Calculated properties

Formula & System & Functional & Remark & Result \\
\hline
amorphous gallium-zinc oxide (5:1 Ga:Zn) & Ga atom (bonded to 5 O; to 4 O without the defect; 3.47 Å from the defect) at an O vacancy (charge +2; the missing O was bonded to 3 Ga and 1 Zn; nearest metals Ga at 1.9 Å, Ga at 2.3 Å, Zn at 2.5 Å, Ga at 2.8 Å and Ga at 3.0 Å) & HSE06 on r2SCAN geometries & such values missed their lab check; a learned potential made the glass; includes a lasting rearrangement of the glass & ⁷¹Ga quadrupolar coupling constant C_Q -8.9 MHz \\
amorphous indium-gallium oxide (1:5 In:Ga) & Ga atom (bonded to 4 O at 1.82 to 1.90 Å) (the lower in coupling of 2 such), melt-quench model no. 7, without defects & HSE06 on r2SCAN geometries & such values missed their lab check; a learned potential made the glass & ⁷¹Ga quadrupolar coupling constant C_Q 22.4 MHz \\
amorphous gallium-zinc oxide (2:1 Ga:Zn) & Ga atom (bonded to 4 O and 1 H; to 5 O without the defect; 1.95 Å from the defect) at an O vacancy holding one H (charge +1; as H on metal; the missing O was bonded to 3 Ga; nearest metals Ga at 1.7 Å, Ga at 2.1 Å, Ga at 3.0 Å, Ga at 3.0 Å and Zn at 3.1 Å) & HSE06 on r2SCAN geometries & such values missed their lab check; a learned potential made the glass & ⁷¹Ga quadrupolar coupling constant C_Q 31.5 MHz \\
amorphous Ga-Zn oxide (Ga:Zn = 1:1) & Ga atom (bonded to 4 O; 3.87 Å from the defect) at an O vacancy holding one H (charge +1; as H on metal; the missing O was bonded to 1 Ga and 2 Zn; nearest metals Zn at 1.6 Å, Zn at 1.9 Å, Ga at 2.8 Å, Ga at 3.2 Å and Ga at 3.4 Å) & r2SCAN & such values missed their lab check; a learned potential made the glass; includes a lasting rearrangement of the glass & ⁷¹Ga quadrupolar coupling constant C_Q 12.5 MHz; electric field gradient asymmetry parameter 0.76 \\
amorphous In-Ga-Zn oxide (In:Ga:Zn = 1:2:1) & Ga atom (bonded to 4 O at 1.82 to 1.86 Å), defect-free, quenched sample 8 & r2SCAN & such values missed their lab check; a learned potential made the glass & ⁷¹Ga quadrupolar coupling constant C_Q 9.5 MHz; electric field gradient asymmetry parameter 0.70 \\
a-Ga$_2$O$_3$ & Ga atom (bonded to 5 O; 3.74 Å from the defect) at interstitial H (charge -1; as H on metal; nearest metals Ga at 1.6 Å, Ga at 2.3 Å, Ga at 3.0 Å, Ga at 3.1 Å and Ga at 3.2 Å) & r2SCAN & such values missed their lab check; a learned potential made the glass; usually not the lowest form at this charge & ⁷¹Ga quadrupolar coupling constant C_Q -15.7 MHz; electric field gradient asymmetry parameter 0.67 \\
amorphous indium-gallium oxide (1:2 In:Ga) & Ga atom (bonded to 4 O; 3.36 Å from the defect) at an O vacancy (charge 0; the missing O was bonded to 1 In and 2 Ga; nearest metals Ga at 1.7 Å, In at 1.8 Å, Ga at 2.4 Å, Ga at 3.4 Å and Ga at 3.4 Å) & HSE06 on r2SCAN geometries & such values missed their lab check; a learned potential made the glass; it may ionize in a larger cell & ⁷¹Ga quadrupolar coupling constant C_Q 33.3 MHz \\
amorphous Ga-Zn oxide (Ga:Zn = 1:2) & Ga atom (bonded to 4 O; 3.31 Å from the defect) at an O vacancy (charge +2; the missing O was bonded to 3 Zn; nearest metals Zn at 2.1 Å, Zn at 2.7 Å, Zn at 2.7 Å, Ga at 3.2 Å and Zn at 3.3 Å) & HSE06 on r2SCAN geometries & such values missed their lab check; a learned potential made the glass; includes a lasting rearrangement of the glass & ⁷¹Ga quadrupolar coupling constant C_Q 20.6 MHz \\
amorphous In-Ga-Zn oxide (In:Ga:Zn = 1:1:2) & Ga atom (bonded to 4 O; 3.47 Å from the defect) at an O vacancy holding two H (charge +2; as one H on metal and a hydroxyl; the missing O was bonded to 1 Ga and 2 Zn; nearest metals Ga at 1.9 Å, Zn at 2.0 Å, Zn at 2.5 Å, Ga at 3.3 Å and Zn at 3.4 Å) & LAK on r2SCAN geometries & such values missed their lab check; a learned potential made the glass & ⁷¹Ga quadrupolar coupling constant C_Q -14.6 MHz \\
amorphous In-Ga-Zn oxide (In:Ga:Zn = 1:4:1) & Ga atom (bonded to 4 O; 3.74 Å from the defect) at an O vacancy (charge +2; the missing O was bonded to 2 Ga and 1 Zn; nearest metals Zn at 2.0 Å, Ga at 2.3 Å, Ga at 2.6 Å, In at 3.0 Å and Ga at 3.7 Å) & HSE06 on r2SCAN geometries & such values missed their lab check; a learned potential made the glass; includes a lasting rearrangement of the glass & ⁷¹Ga quadrupolar coupling constant C_Q 27.8 MHz \\
amorphous indium-gallium oxide (2:1 In:Ga) & Ga atom (bonded to 4 O; 3.40 Å from the defect) at interstitial H (charge -1; as H on metal; nearest metals In at 1.7 Å, In at 2.7 Å, In at 2.9 Å, In at 3.3 Å and In at 3.4 Å) & LAK on r2SCAN geometries & such values missed their lab check; a learned potential made the glass; usually not the lowest form at this charge; includes a lasting rearrangement of the glass & ⁷¹Ga quadrupolar coupling constant C_Q 15.9 MHz \\